Calculated properties

crystal & space group & case & measured & method & remark & result \\
\hline
In$_4$SiGeO$_2$ & C2 & - & - & DFT-PBEsol & doubtful: the average over energy may be far from the value at the Fermi level itself, and can even change the other way & density of states within about 0.4 eV of the Fermi level 0.144 states/eV per atom \\
FeCoNiAl & F$\bar{4}$3m & ruthenium atom occupying a cobalt lattice site (Ru$_{\mathrm{Co}}$), 1 in 8 & - & DFT (LDA) & doubtful: it includes the strain energy of another functional's geometry & substitution energy 0.30 eV \\
Fr$_3$LuF$_6$ & I4/m & neutral lutetium self-interstitial (Lu$_{\mathrm{i}}$), 30-atom cell & - & DFT-r2SCAN & doubtful: the moment doesn't fit the electron count, so bands are partly filled on this k-mesh & net spin moment of the cell 0.555 μB; largest spin moment on one atom 0.030 μB \\
MoPt$_5$Cu$_4$(110) & P4/mmm & 3.9 Å film & - & vdW-DF-cx & - & density of states within about 0.2 eV of the Fermi level 1.069 states/eV per atom \\
TaRuAu & I4mm & (110) surface, 7.0 Å film & - & HSEsol & - & computed band gap 0.00 eV \\
hexagonal InGaO3 & P63/mmc & Be substituting for In, 1 in 6 & - & DFT-PBEsol & - & net spin moment of the cell 1 μB; largest spin moment on one atom 0.183 μB \\
La2Pd6Sn & P-3m1 & (10-11) surface, 3.9 Å film & - & DFT-PBEsol & - & work function 3.19 eV \\
Rb2O & R-3m & (11-20) surface, 8.3 Å film & - & MGGAC & - & electron affinity 0.96 eV \\
cubic Y2O3 & Ia-3 & V substituting for Y (site 1 of 2), 1 in 16 & undoped Y2O3 (cubic, Ia-3): band gap 5.6 eV & MVS & - & computed widest gap near the Fermi level 2.776 eV; computed gap between filled and empty levels 0.000 eV \\
Mg$_5$IrPt$_4$ & P4/mmm & neutral magnesium antisite on the platinum site (Mg$_{\mathrm{Pt}}$) (next to 8 Mg and 6 Pt), 40-atom cell & - & DFT-r2SCAN & - & largest shift of a host atom 0.119 Å \\
Nb3Mo9Al4 & P-4m2 & neutral Mo vacancy (site 3 of 3), 32-atom cell & - & AM05 & - & density of states within about 0.4 eV of the Fermi level 0.693 states/eV per atom \\
W$_3$MoO$_8$ & Cm & neutral missing oxygen atom (V$_{\mathrm{O}}$) (site 4 of 8), 36-atom cell & - & DFT-r2SCAN & - & mean outward shift of the defect site's first shell of neighbours -0.522 Å; largest shift of a host atom 0.856 Å \\
Mn$_7$Fe$_9$ & Pm$\bar{3}$m & - & - & TASK & - & density of states within about 0.4 eV of the Fermi level 1.160 states/eV per atom; spin polarisation near the Fermi level -34.73 %; largest spin moment on one atom 3.296 μB \\
Sr$_2$Sn$_3$O$_8$(110) & C2/m & 16.7 Å film & - & DFT-r2SCAN & - & surface energy 1.08 J/m2 \\
Mn$_4$Al$_3$ & I4/mmm & - & - & PET-OMat-S (machine-learned potential) & - & bulk modulus 157 GPa \\
Ta$_2$Pt(101) & I4/mmm & 13.7 Å film & - & PET-OMAD-S (machine-learned potential) & - & surface energy 2.73 J/m2 \\
CuSiO$_3$ & Pmma & gold atom occupying a copper lattice site (Au$_{\mathrm{Cu}}$), 1 in 6 & - & DFT-HSE06 & not the ground state & computed gap between filled and empty levels 2.392 eV; net spin moment of the cell 4 μB; largest spin moment on one atom 0.784 μB \\
Cu8P & I4/mmm & - & - & SevenNet-0 (machine-learned potential) & - & elastic constant C44 41.65 GPa; Poisson's ratio (Hill average) 0.394; longitudinal speed of sound in a polycrystal 4.581 km/s; transverse speed of sound in a polycrystal 1.919 km/s; elastic Debye temperature 283.5 K \\
MgCd$_2$Sn$_3$O$_6$ & P1 & gallium atom occupying a cadmium lattice site (Ga$_{\mathrm{Cd}}$) (site 1 of 2), 1 in 4 & - & MVS & - & computed widest gap near the Fermi level 2.189 eV; computed gap between filled and empty levels 0.000 eV \\
Pd5Au2Te & I4/mmm & (100) surface, 4.1 Å film & - & PBEsol+DMFT & - & largest lasting moment of a d shell in the paramagnet 0.033 μB; largest instantaneous moment of a d shell 0.667 μB; mass enhancement of the quasiparticles 1.063 \\
MgTi2Mo & P4/mmm & (110) surface, 4.5 Å film & - & DFT-r2SCAN & - & density of states within about 0.2 eV of the Fermi level 1.051 states/eV per atom \\
PtAuBi$_2$(11$\bar{2}$0) & R$\bar{3}$m & 4.0 Å film & - & HLE17 & - & density of states within about 0.2 eV of the Fermi level 0.443 states/eV per atom \\
CsGdS$_2$ & P6$_3$/mmc & bismuth atom occupying a sulfur lattice site (Bi$_{\mathrm{S}}$), 1 in 16 & - & DFT-PBEsol & doubtful & largest spin moment on one atom 6.938 μB \\
Ga4AlAs4Sb & R3m & (11-20) surface, 6.1 Å film & - & DFT-HSE06 & - & surface energy 0.67 J/m2 \\
HfPd$_3$ & - & (0001)-oriented film, about 12 Å thick & - & DFT-r2SCAN & - & density of states within about 0.2 eV of the Fermi level 0.214 states/eV per atom \\
β-RbCrCl$_3$(100) & - & 18.0 Å film & - & HISS & not the ground state; doubtful: it includes the strain energy of another functional's geometry & surface energy 0.11 J/m2 \\
Ba4CaF10 & I4/m & (100) surface, 9.5 Å film & - & DFT-r2SCAN & - & ionization potential 5.27 eV \\
BiTeS(010) & C2/m & 6.4 Å film & - & DFT-PBEsol & - & mean distance to the nearest neighbour 2.647 Å; distance between the film's outermost nuclei 4.576 Å; shortest distance between two atoms 2.464 Å \\
HgBiAs & - & (11-20) film, about 8 Å thick, with Zn for the outermost Hg & - & DFT-PBEsol & - & electron affinity 3.90 eV \\
RhPt$_3$Cu$_{12}$ & P4/mmm & nickel atom occupying a copper lattice site (Ni$_{\mathrm{Cu}}$) (site 3 of 5), 8.33% Ni & - & DFT-HSE06 & - & density of states within about 0.4 eV of the Fermi level 0.385 states/eV per atom \\
MgPd$_6$Ag$_5$(010) & Cmmm & 12.0 Å film & - & EAM (force field) & - & surface energy 1.32 J/m2 \\
Ta$_2$Fe$_3$Co & - & (10$\bar{1}$0)-oriented film, about 12 Å thick (on the ordered crystal's own axes), with Ru for the outermost Fe & - & vdW-DF2 & - & density of states within about 0.2 eV of the Fermi level 1.299 states/eV per atom; spin polarisation near the Fermi level -4.64 %; largest spin moment on one atom 1.310 μB \\